Computed values

Within DFT-PBEsol, RbLiCdO2 (C2/m) is found to have a volume of 16.0 Å³/atom.
Within MACE-MPA-0 (machine-learned potential), Cu2Zn4GeSi (P-6m2, hexagonal) is found to have an elastic constant C44 of 8.17 GPa, a Poisson's ratio (Hill average) of 0.436, a longitudinal speed of sound in a polycrystal of 4.007 km/s, a transverse speed of sound in a polycrystal of 1.352 km/s and an elastic Debye temperature of 185.0 K.
ScPt2Si2 (C2/m, monoclinic) was studied in HSE12, where its calculated band gap equals 0.00 eV.
Within PET-OMat-S (machine-learned potential), ZrWSi (Fmmm, orthorhombic) (remark: without LO-TO splitting) is found to have a highest zone-center phonon of 431 cm-1.
YAgGa2Al (I-4m2, tetragonal) was studied in DFT-r2SCAN (remark: without LO-TO splitting), where its highest zone-center phonon equals 271 cm-1.
Within DFT-HSE06, ZrTi2O6 (Cm, monoclinic) is found to have a calculated smallest direct gap of 4.677 eV.
SnGe3C2 (Cm, monoclinic) (at 4 GPa) was studied in DFT-PBEsol, where its lowest optical phonon at the zone centre (negative if imaginary) equals 68.86 cm⁻¹.
Cs2PbCl2At2 (I4/mmm, tetragonal) (at 1.5 GPa) was studied in HSE12s, where its calculated smallest direct gap equals 2.832 eV.